crystal, system, method, d_min(O_ads-W_surf) [angstrom]
atomic oxygen adsorbed on the clean (110) facet of W, θ = 0.88 nm⁻², vdW-DF2, 2.08